Computed values

Compound; Space group; Functional; Result
B4BaN4Te; P2_1/m, No. 11; r2SCAN+rVV10; "volumetric mass density 4.00 g/cm^3; cohesive energy 6.40 eV per atom"
CO3Ru; R-3c, No. 167; r²SCAN; "volumetric mass density 5.74 g/cm^3; energy relative to competing phases 161 meV/atom; cohesive energy 5.50 eV per atom"